Computed values

Cs$_4$H$_3$F (I4/mmm)
functional: hybrid DFT (HSE06)
remark: without LO-TO splitting
maximum zone-center phonon frequency (no LO-TO splitting): 566 1/cm

L11 CuPt, P = 6 GPa
functional: hybrid DFT (HSE06)
remark: without LO-TO splitting
maximum zone-center phonon frequency (no LO-TO splitting): 243 1/cm